DFT results

With LDA, we obtain for the (11-20) surface of hexagonal FeTe (P63/mmc) (4.0 Å film) a density of states within about 0.4 eV of the Fermi energy of 1.517 states/eV per atom, a spin polarisation near the Fermi level of -42.53 % and a largest on-site spin moment of 1.254 μ_B.
Calculations on Si2GeSn (P3m1, No. 156) with PBEsol yield a density of states within about 0.4 eV of the Fermi energy of 0.084 states/eV per atom.